DFT results

Compound & Symmetry & Theory & Remark & ω_max(Γ) [cm-1] \\
\hline
orthorhombic CaSeO4 (calcium selenate) & Cmce & r2SCAN & without LO-TO splitting & 920 \\
Cs3AuGe4 & Pmmn & r2SCAN & without LO-TO splitting & 265 \\
thenardite-type cadmium orthosilicate & - & r2SCAN & without LO-TO splitting & 935 \\
rhombohedral NiPtF6 & R-3 & r2SCAN+U & without LO-TO splitting & 612 \\
tetragonal Sr2Mn2OSe2F2 & I4/mmm & r2SCAN & without LO-TO splitting & 433 \\
triclinic C6H12CaO14P2 & P-1 & r2SCAN+rVV10 & without LO-TO splitting & 3620 \\
monoclinic BaW2O6 & C2/m & r2SCAN+U & without LO-TO splitting & 762 \\
MgCd4O5 & I4/m & r2SCAN & without LO-TO splitting & 442 \\
orthorhombic AgBiOF2 & Cmcm & r2SCAN & without LO-TO splitting & 477 \\
rhombohedral As2SeS2 & R-3m & r2SCAN+rVV10 & has imaginary modes; without LO-TO splitting & 327 \\
monazite-type samarium phosphate & - & r2SCAN & without LO-TO splitting & 1103 \\
rhombohedral InSnSbSe & R3m & r2SCAN+rVV10 & without LO-TO splitting & 170 \\